{"formula": "Cu2HgSnSTe3", "sg": "Cm", "case": "at 4.5 GPa", "xc": "r²SCAN", "density of states within about 0.2 eV of the Fermi level [states/eV per atom]": 0.039}
{"formula": "Ge₂SSeTe₂", "sg": "P3m1", "case": "cell parameters taken from Sn₂SSeTe₂", "xc": "rVV10", "density of states within about 0.2 eV of the Fermi level [states/eV per atom]": 0.913}